Computed values

1. Mg2CdAs2 [P-4m2]: PW91 electronic DOS in a window of about ±0.4 eV centered on the Fermi energy 0.163 states/eV per atom
2. MgVP2 [P63/mmc]: DFT-r2SCAN electronic DOS in a window of about ±0.4 eV centered on the Fermi energy 0.236 states/eV per atom, spin polarization near EF -17.82 %, largest local magnetic moment (spin contribution) 0.912 Bohr magnetons
3. bcc Fe [Im-3m]: MS2 electronic DOS in a window of about ±0.4 eV centered on the Fermi energy 0.817 states/eV per atom, spin polarization near EF 38.53 %, largest local magnetic moment (spin contribution) 2.143 Bohr magnetons; vs measured: ordered moment = 2.2 μB (for Fe, polarized neutron diffraction)
4. InSn [P3m1], 2 + 2 superlattice: MS2 electronic DOS in a window of about ±0.4 eV centered on the Fermi energy 0.503 states/eV per atom
5. PdRuFe4 [Cmmm], 1 + 1 superlattice: PW91 electronic DOS in a window of about ±0.4 eV centered on the Fermi energy 0.981 states/eV per atom, spin polarization near EF -13.31 %, largest local magnetic moment (spin contribution) 2.739 Bohr magnetons
6. WCrN2 [P63/mmc]: DFT-r2SCAN electronic DOS in a window of about ±0.4 eV centered on the Fermi energy 0.567 states/eV per atom
7. cadmium germanium nitride [P3m1]: DFT-PBE electronic DOS in a window of about ±0.4 eV centered on the Fermi energy 0.117 states/eV per atom
8. SnPbCSi [Pm], 4 + 4 superlattice: DFT-PBEsol electronic DOS in a window of about ±0.4 eV centered on the Fermi energy 0.221 states/eV per atom
9. Tl2AlGaSe2Te2 [R3m], 1 + 1 superlattice: PBE+D3(BJ) electronic DOS in a window of about ±0.4 eV centered on the Fermi energy 0.148 states/eV per atom
10. La2Pt2SiGe [Imm2], 1 + 1 superlattice: DFT-PBE electronic DOS in a window of about ±0.4 eV centered on the Fermi energy 0.663 states/eV per atom
11. B2 MgLi: WC electronic DOS in a window of about ±0.4 eV centered on the Fermi energy 0.408 states/eV per atom
12. Ru2NiPtGeSi3 [Pm], 1 + 1 superlattice: rSCAN electronic DOS in a window of about ±0.4 eV centered on the Fermi energy 0.250 states/eV per atom
13. TiVSi2 [Immm]: DFT-PBEsol electronic DOS in a window of about ±0.4 eV centered on the Fermi energy 0.650 states/eV per atom
14. ordered Zr0.5Ti0.5 [P-3m1], 4 + 4 superlattice: DFT-PBE electronic DOS in a window of about ±0.4 eV centered on the Fermi energy 1.214 states/eV per atom
15. ZrNbCN [R3m]: DFT-PBEsol electronic DOS in a window of about ±0.4 eV centered on the Fermi energy 0.324 states/eV per atom
16. TaNbSi2C4 [P3m1], 1 + 1 superlattice: revTPSS electronic DOS in a window of about ±0.4 eV centered on the Fermi energy 0.357 states/eV per atom